Calculated properties

r²SCAN molecular dynamics run on HCl-modified hydroxylated m-HfO2(-111) (2.3 terminal + 2.3 bridging OH/nm², plus 0.8 HCl/nm²), recoil ejection of H2O from the surface, T = 0 K, supercell area 1.31 nm², outward normal recoil of the whole H2O species, with its O atom 0.59 Å deeper than the topmost atom and 1 O–Hf bond to the surface (remark: not checked against measurements) finished: outward translational energy of desorbed H2O (estimated, 2.849 eV recoil) = 1.19 eV